* the second intermediate in the aqueous cleavage of the Si-Si bond of SiH(OH)-SiH2 in the ring SiH(OH)(SiH2)5 (a cluster model of amorphous silicon) by HF, 3 further explicit waters, etchant at 1 mol/L, associative path; at this point: with the bond broken and a new group on the center: ωB97M-V/SMD//B3LYP-D4 central Si atomic charge (IAO) 1.28 e, IAO-derived partial atomic charge on the Si being displaced -0.28 e, new-bond Si–F Wiberg index 0.60
* O_i near the SiO2/Al0.25Ga0.75N interfaces (polar faces of Al0.25Ga0.75N), 5.7 Å into the amorphous SiO2 from interface 2, the N face, (000-1), of Al0.25Ga0.75N against SiO2, bonded to 1 O + 1 Si at charge +1, bonded to 1 Ga + 1 Si at charge -2: HSE06 hybrid DFT (remark: one site in one model; the defect moves or rebonds away from this site; its depth differs with its charge) total spin magnetisation in charge state -2 0.00 μ_B, nearest-neighbour distance of the O atom (O–Ga), q = -2 1.719 Å, IAO charge on the oxygen atom (q = -2) -0.85 e
* B3 AlP, Rh_Al: DD-RSH-CAM (remark: less sure for a partly filled d or f shell) (0/+) level relative to the valence band maximum 0.82 eV, (0/+) level's depth below the conduction band minimum 1.67 eV, (-/0) level relative to the valence band maximum 1.46 eV, (-/0) level's depth below the conduction band minimum 1.03 eV
* bare rutile SnO2(110), ordered monolayer of the alcohol C8H18O (R-OH → RO* + H*, R = octyl, H* on a surface anion), 2.33 molecules per nm², 1 per cell: rev-vdW-DF2 (remark: not checked against measurements; sensitive to the slab's thickness) per-molecule reaction energy ΔEr (from the uncoated surface and gaseous reactant, ΔEr < 0 favorable) -2.39 eV, monolayer formation energy per unit area from the uncoated surface and the gas (negative if favourable) -5.6 eV/nm²
* gaseous Ga(MeCp), name: (methylcyclopentadienyl)gallium: binary-encounter-Bethe (BEB) theory on G0W0 levels//ωB97X-D3(BJ) (remark: not checked against measurements) total EI cross section (10 eV) 0.749 Å², total EI cross section (12 eV) 1.92 Å², total EI cross section (15 eV) 4.00 Å², total EI cross section (20 eV) 8.01 Å², total EI cross section (30 eV) 13.5 Å², total EI cross section (50 eV) 17.7 Å²
* Ga3AlP4 (P-43m), Pd_Al, an ordered alloy: HSE06 hybrid DFT (remark: less sure for a partly filled d or f shell) (0/+) level relative to the valence band maximum 0.44 eV, (0/+) level's depth below the conduction band minimum 1.85 eV, (-/0) level relative to the valence band maximum 0.86 eV, (-/0) level's depth below the conduction band minimum 1.43 eV, (2-/-) level relative to the valence band maximum 1.62 eV, (2-/-) level's depth below the conduction band minimum 0.67 eV
* hydroxyl-covered anatase TiO2(001) with a terminal OH density of 4.7 × 10¹⁴ cm⁻², surface O atom (bonded to Ti, and to Ti of the adsorbate; level with the adsorbate-free surface's top heavy atom; one of 2 alike) beside the adsorbed product of the step O-H* + O-TiI3* → (O)2TiI2* + HI (earlier: TiI4 binds at O-H and loses I as HI), coverage 0.78 per nm²: r2SCAN+rVV10 (remark: the real surface's full reconstruction is left out; the product may have lower forms) length of the O–Ti bond 1.83 Å, length of the O-Ti bond to the adsorbed species 1.76 Å
* β-Si3N4(0001) with 6.0 Si–H bonds and 6.0 NH groups per nm², recoil ejection of H from the surface, kick along the outward normal to the H atom, which has 1 H-N bond to the surface and lies 0.37 Å below the highest atom, 1.50 nm² cell at 0 K: r2SCAN molecular dynamics (remark: not checked against measurements; from the kinematics of one elastic head-on hit from behind, so not a sputtering threshold) kinematic minimum of the He ion energy for producing the threshold recoil 7.92 eV, kinematic minimum of the Ne ion energy for producing the threshold recoil 28.1 eV, kinematic minimum of the Ar ion energy for producing the threshold recoil 53.0 eV, kinematic minimum of the Kr ion energy for producing the threshold recoil 108 eV, kinematic minimum of the Xe ion energy for producing the threshold recoil 168 eV, threshold electron energy for knock-on ejection 2.34 keV
* amorphous multicomponent oxide with In, Ga and Zn cations in a mole ratio of 3:2:1, O atom (bonded to 1 In, 1 Ga and 2 Zn at 1.84 to 2.29 Å), defect-free, quenched sample 5: HSE06 on r2SCAN geometries (remark: such values missed their lab check; a learned potential made the glass) ¹⁷O quadrupole coupling constant (C_Q) 2.63 MHz
* WCl5 adsorbed on bare Al(111), coverage 0.91 per nm², intact: vdW-DF2 (remark: the same calculation in r2SCAN+rVV10 missed its lab check; the slab relaxes otherwise than in r2SCAN+rVV10) electronic adsorption energy ΔE_ads, exothermic negative -2.44 eV
* bixbyite In2O3 (Ia-3), Sn on In's site next to Zn on In's site, charge +1, spin 1/2, on the In site with 6 O at a mean 2.19 Å and the In site with 6 O at a mean 2.19 Å, about C1 symmetry, nucleus: O with 4 In at 2.15 to 2.29 Å, 2.66 Å from the atom with the most spin: HSE06 hybrid DFT (remark: a lower, rearranged state exists) smallest-magnitude principal value of the ¹⁷O hyperfine tensor 2.78 MHz, ¹⁷O A-tensor eigenvalue of intermediate magnitude 3.16 MHz, principal component of A(¹⁷O) with the largest absolute value -43.2 MHz, core-polarisation term of the isotropic ¹⁷O HFCC 13.2 MHz
* non-crystalline In-Zn oxide of metal composition In:Zn = 5:1, In atom (bonded to 6 O; to 5 O without the defect; 3.25 Å from the defect) at interstitial H (charge -1; as a hydroxyl; nearest metals Zn at 2.4 Å, In at 2.6 Å, In at 2.9 Å, In at 3.0 Å and In at 3.0 Å): r2SCAN meta-GGA (remark: such values missed their lab check, which had only other elements; a learned potential made the glass; the structure isn't a minimum in HSE06; it may ionize in a larger cell; metals trap two of the electrons, and in HSE06 such forms are almost never as stable as charge +1; includes a lasting rearrangement of the glass) ¹¹⁵In quadrupolar coupling constant C_Q 176 MHz, ηQ 0.62